Q: What does DFT (r2SCAN) give for ErNi3Al9 in #155?
A: The unscreened plasma energy of the conduction electrons is 3.43 eV, the lowest principal unscreened plasma frequency is 3.22 eV, the lowest plasmon energy is 16.37 eV, the solar absorptivity of the opaque material is 48 %, the visible light transmittance of a 10 nm film is 18 % and the spectral extent of optical hyperbolicity is 0.00 eV.

Task: estimate the DFT (r2SCAN) result for CeAuCd in #189.
Answer: net magnetization 0.40 μB per atom

Task: estimate the DFT (r2SCAN) result for AgAuZn5 in Imma.
Answer: free-carrier plasma frequency 6.30 eV, vF,rms 10.6 ×10⁵ m/s, product of electrical resistivity ρ and carrier mean free path λ 13.6 ×10⁻¹⁶ Ω m², smallest intraband plasma frequency 5.58 eV, ωp,max 6.72 eV and figure of merit ρλ along the optimal transport axis 12.1 ×10⁻¹⁶ Ω m²

Task: estimate the DFT (r2SCAN) result for Sc6Mg5Sb in #65.
Answer: number of electrons in occupied 3d states per Sc atom 2.1, scandium 3d band centre (filled states only, Fermi level at zero) -1.10 eV, number of electrons in occupied 5s states per Sb atom 1.6, antimony 5s band centre (filled states only, Fermi level at zero) -10.23 eV, number of electrons in occupied 5p states per Sb atom 4.1 and antimony 5p band centre (filled states only, Fermi level at zero) -3.54 eV